| compound | symmetry | theory | remark | mixing energy relative to KHBr₂ and KHI₂ in the P63/mmc structure [meV/atom] |
|---|---|---|---|---|
| KHIBr | No. 186 | LDA | doubtful: it includes the strain energy of another functional's geometry | 3.800 |